Computed values

| Formula | Symmetry | Theory | ΔE_f [eV/atom] |
|---|---|---|---|
| ScHfN | Cmmm | r²SCAN | -1.3 |
| B3 Ga1 Mg1 Ti1 | P-3m1 | r²SCAN | -0.6 |
| In3 O7 V1 | R3m | r²SCAN | -2.0 |
| Fe4 Ni5 Pt3 | Pmmm | r²SCAN | -0.2 |